According to r2SCAN, P migration by the interstitial mechanism in Ni2Si (space group Pnma) (at rest P takes a site of Si and pushes that atom out, at the highest saddle for diffusion in three dimensions, P next to 5 Ni and 2 Si) has a Bader charge of P of -0.68 e and a Bader volume of P of 12.5 Å³. According to r2SCAN, P on C's site next to a vacancy of Si in 4H-SiC (space group P63mc) (4H polytype, charge -3, on the Si site with 4 C at 1.88 to 1.89 Å and the C site with 4 Si at 1.89 Å, atom: P with 3 Si at 2.18 Å, part of the defect) has a Bader charge of P (ground state) of -1.59 e.